[r²SCAN] Sr2Pd6SnB [No. 166]: theoretical band-gap energy = 0.00 eV
[HSE06] NiMnNp2S5 [No. 36]: theoretical band-gap energy = 0.95 eV
[r²SCAN] Ti2Ge [No. 189]: theoretical band-gap energy = 0.00 eV
[HSE06] Zr3TeI7 [No. 156]: theoretical band-gap energy = 1.10 eV
[HSE06] PaGeMoO6 [No. 163]: theoretical band-gap energy = 3.08 eV
[HSE06] Sr2Pd3Au4 [No. 69]: theoretical band-gap energy = 0.00 eV
[HSE06] K2SmPuTe4 [No. 10] (remark: 4f levels left out): theoretical band-gap energy = 1.88 eV
[HSE06] C16H7CuN9 [No. 2]: theoretical band-gap energy = 2.65 eV
[HSE06] FeGeOSe [No. 19]: theoretical band-gap energy = 1.75 eV
[HSE06] La3BSe6 [No. 36]: theoretical band-gap energy = 2.26 eV
[r2SCAN+U] CuNi2F6 [P42/mnm]: theoretical band-gap energy = 2.39 eV
[HSE06] C4H2CuN2O2 [No. 15]: theoretical band-gap energy = 3.77 eV
[HSE06] CaLaAgS3 [No. 63]: theoretical band-gap energy = 2.63 eV
[HSE06] CuGaI3Br [No. 1]: theoretical band-gap energy = 2.99 eV
[r²SCAN] GaAlSn [F-43m]: theoretical band-gap energy = 0.00 eV
[r²SCAN] Ti6AgBi2 [No. 189]: theoretical band-gap energy = 0.00 eV